First-principles data

* PdInSb in Fmmm: PBEsol+DMFT theoretical band gap E$_{g}$ 0.00 eV
* Zn$_{5}$Al$_{2}$S$_{8}$ in I$\bar{4}$m2: r2SCAN electron band mass 0.24 mₑ
* Pd$_{3}$Cu$_{2}$Ag in P$\bar{3}$m1: HSE06 density of electronic states g(E) within roughly 0.4 eV on either side of the Fermi level 0.333 states/eV per atom, Hill shear modulus 39.67 GPa, Young's modulus E in the Hill approximation 108.6 GPa, highest Γ-point phonon frequency of the simulation cell 220.8 cm⁻¹, alloy formation enthalpy from the Pm$\bar{3}$m parent compounds PdCu and PdAg 32.99 meV per atom, Poisson's ratio (Voigt–Reuss–Hill average) 0.369
* KInO$_{2}$ in R$\bar{3}$m, same cell size and shape as KLuO$_{2}$: r2SCAN theoretical lowest direct bandgap 2.704 eV
* GaAlSSe$_{2}$ in Cc: OFR2 theoretical lowest direct bandgap 2.347 eV
* LaNdIn$_{2}$O$_{2}$ in Imma: HSE06 theoretical band gap E$_{g}$ 0.00 eV
* ordered Na$_{0.5}$Li$_{0.5}$BeSb in P$\bar{3}$m1: PET-OMAD-S (machine-learned potential) (remark: without LO-TO splitting) ω$_{max}$(Γ) 468 cm⁻¹
* cesium trichlorostannate in Pnma: r2SCAN average high-frequency dielectric constant 3.396, n$_{∞}$ (orientational average) 1.843
* YTiSi in P4/nmm: HSE06 volume per atom 20.4 Å³/atom
* zirconium chloride in I$\bar{4}$2m, at 2 GPa: r2SCAN+D3(BJ) theoretical band gap E$_{g}$ 4.43 eV
* wurtzite aluminium nitride: r2SCAN theoretical lowest direct bandgap 4.936 eV; vs experiment: band gap = 6.2 eV (wurtzite, 298 K)
* ZnSeF in C2, +1.6% (001) biaxial strain: PBEsol (remark: without LO-TO splitting) ω$_{max}$(Γ) 495 cm⁻¹
* HfZr4WN6 in P3m1: r2SCAN theoretical band gap E$_{g}$ 0.00 eV
* ReAlB$_{4}$ in P6/mmm: HSE06 ΔE$_{f}$ 0.07 eV atom⁻¹
* AgZn$_{2}$InSe$_{4}$ in I$\bar{4}$2m: HSE06 volume per atom 25.6 Å³/atom
* In4AlPAs4 in Imm2, +2% uniaxial strain along [100]: r2SCAN ΔE vs. the undeformed cell 2.829 meV per atom, uniaxial stress σ (positive in tension) 1.684 GPa
* Ti$_{2}$N$_{2}$O in Cmc2$_{1}$: PBEsol volume per atom 16.2 Å³/atom
* BaSrPdAg in F$\bar{4}$3m: HSE06 density of electronic states g(E) within roughly 0.2 eV on either side of the Fermi level 0.501 states/eV per atom, mean Fermi speed 5.757 10⁵ m/s, Hill shear modulus 12.53 GPa, Young's modulus E in the Hill approximation 32.96 GPa, elastic constant C$_{11}$ 53.17 GPa, elastic constant C$_{12}$ 18.08 GPa
* Pt$_{2}$LiB in P$\bar{3}$m1: r2SCAN (remark: doubtful: the cell is unstable against strain in DFT) elastic constant C$_{11}$ 90.86 GPa, elastic constant C$_{12}$ 99.78 GPa, elastic constant C$_{13}$ 72.48 GPa, elastic constant C$_{33}$ 136.3 GPa, elastic constant C$_{44}$ 25.55 GPa
* SrAg$_{2}$Al$_{3}$ in P6/mmm: PBEsol bulk modulus B 77 GPa
* Nb in Im-3m, +1% biaxial strain in the (001) plane: HSE06 theoretical band gap E$_{g}$ 0.00 eV; vs experiment: unstrained Nb (Im-3m): band gap = 0 eV (a metal, no gap)
* MgHgZnSe$_{3}$ in P3m1, -3% (11$\bar{2}$0) biaxial strain: PBEsol theoretical band gap E$_{g}$ 0.20 eV
* ordered Cd$_{0.25}$Hg$_{0.75}$Te in Amm2, applied [001]–[100] shear of +1.8%: PBEsol lowest ω$_{opt}$(Γ) (< 0 if imaginary) 18.99 cm⁻¹
* SrMgAg$_{2}$Si$_{2}$ in P$\bar{3}$m1: PBEsol in-plane ρλ product 14.05 10⁻¹⁶ Ω m², ρλ product along [001] 17.97 10⁻¹⁶ Ω m², Poisson's ratio (Voigt–Reuss–Hill average) 0.271, longitudinal wave speed c$_{L}$ in a polycrystal 4.733 km s⁻¹, transverse elastic wave velocity in the polycrystal 2.652 km s⁻¹, Debye temperature derived from elastic moduli 323.0 K
* ScNbB2 in Amm2: optB88-vdW (remark: doubtful: it includes the strain energy of another functional's geometry) ΔE$_{f}$ -0.61 eV atom⁻¹
* BaSr$_{2}$Pb$_{3}$SeS$_{5}$ in Cm: PET-MAD-S 1.6 (machine-learned potential) ΔE$_{f}$ -1.57 eV atom⁻¹
* Fr$_{2}$RbBiH$_{3}$F$_{3}$ in Fmm2: r2SCAN ΔE$_{f}$ -1.40 eV atom⁻¹
* lanthanum oxide bromide in P4/nmm: PBEsol ΔE$_{f}$ -3.14 eV atom⁻¹
* C15b ZrNi$_{5}$: r2SCAN+rVV10 volume per atom 12.1 Å³/atom
* ordered Si$_{0.1}$Ge$_{0.9}$ in I$\bar{4}$m2, -0.8% uniaxial deformation along [110]: r2SCAN ΔE vs. the undeformed cell 0.484 meV per atom, uniaxial stress σ (positive in tension) -0.857 GPa
* 1T-vanadium(IV) selenide, -1% uniaxial deformation along [0001]: HSE06+D3(BJ) net spin moment 0.34 μB per atom
* ordered PtSe$_{0.5}$S$_{0.5}$ in Fmmm, -0.75% uniaxial deformation along [100]: HSE06 cell length a 7.135 Å, cell length b 7.193 Å, cell length c 12.48 Å, mass per unit volume 10.40 g/cm^3, mean nearest-neighbour distance 2.359 Å, minimum first-shell coordination distance d$_{min}$ of S 2.342 Å